formula	space group	theory	intrinsic resistivity at 300 K [micro-ohm cm]	observed
Ta	Im-3m	DFT-r2SCAN	14.2	resistivity = 13 μΩ cm (bcc, 298 K)
GaPtCaBa	R3m, no. 160	DFT-PBEsol	63.6	-